LiFeO2 (space group R-3m); r2SCAN+U; magnetic moment 0.25 Bohr magnetons per atom
ordered Sr0.5Ca0.5S (space group R-3m); r2SCAN+rVV10; magnetic moment 0.00 Bohr magnetons per atom
Pb(OH)I (space group P3m1); r2SCAN+rVV10; magnetic moment 0.00 Bohr magnetons per atom
CsTl2I5 (space group R3); r2SCAN+rVV10; magnetic moment 0.00 Bohr magnetons per atom
Be2GaPTe2 (space group P3m1); DFT (r2SCAN); magnetic moment 0.00 Bohr magnetons per atom
LaBiO2Cl2 (space group P2_1/m); r2SCANh; magnetic moment 0.00 Bohr magnetons per atom
BaSr2Mn6N6 (space group R-3); r2SCAN+rVV10; magnetic moment 0.00 Bohr magnetons per atom
Y4Cu5Ge3 (space group P-6m2); DFT (r2SCAN); magnetic moment 0.00 Bohr magnetons per atom
LaNi9Si4 (space group I4/mcm); DFT (r2SCAN); magnetic moment 0.00 Bohr magnetons per atom
LuBiO3 (space group R-3); r2SCANh; magnetic moment 0.00 Bohr magnetons per atom
Pb4GdTe5 (space group C2/m); r2SCAN+rVV10 (remark: the magnetic order is undecided); magnetic moment 0.67 Bohr magnetons per atom
LaYGe3 (space group Cmme); DFT (r2SCAN); magnetic moment 0.00 Bohr magnetons per atom